Formula	Space group	System	measured	Theory	Computed band gap [eV]
zincblende BeSe	-	-	band gap 4.0 eV	LDA	2.39
ScRh3B	Pm-3m	-	-	LDA	0.00
WCu<sub>2</sub>Pt	P4/mmm, No. 123	-	-	r2SCAN	0.00
GaP	-	-	band gap 2.3 eV (p-type)	HSE06@PBE	2.22
w-BN	-	-3.6% equibiaxial strain in (10-10)	unstrained BN (hexagonal, P63/mmc): band gap 6.4 eV (approximate)	HSE06@PBE	6.39
CuAu-ordered Ga<sub>0.5</sub>Al<sub>0.5</sub>As	-	-1.2% [001] uniaxial strain	-	GW (G₀W₀@PBE)	1.75
fluorite-type SrF<sub>2</sub>	-	at a pressure of 15 GPa	-	HSE06+D3(BJ)	10.03
rock-salt PbSe	Fm-3m	-	band gap 0.26 eV (rocksalt, direct)	B3LYP	1.48
zinc-blende AlP	F-43m	+1.5% biaxial strain in the (001) plane	unstrained AlP (zincblende, F-43m): band gap 2.45 eV (298 K, indirect)	PBE	1.47
rutile-type OsO<sub>2</sub>	-	(110) biaxial strain, ε<sub>∥</sub> = -4.5%, ε<sub>⊥</sub> = 0	-	r2SCAN	0.00
CaH<sub>2</sub>	Fm-3m, No. 225	-	-	revTPSS	0.64
TaSiN<sub>2</sub>	P3m1, No. 156	-	-	PBEsol	0.00